HSE06+D3(BJ) gives Tl<sub>2</sub>Ga<sub>2</sub>STe<sub>3</sub> (P3m1, #156) a theoretical energy band gap of 0.3 eV.
HSE predicts that TiGeO4 (I-4m2) (-3.6% biaxial strain in the (110) plane) has a theoretical energy band gap of 4.0 eV.
r²SCAN+rVV10 gives CoB (Pnma) (+1.6% biaxial strain in the (001) plane) a theoretical energy band gap of 0.0 eV. In experiments on unstrained CoB (Pnma), the band gap is 0 eV (a metal, no gap).
GGA-PBEsol predicts that Pt<sub>4</sub>PdAu intermetallic (P2/m, #10) has a theoretical energy band gap of 0.0 eV.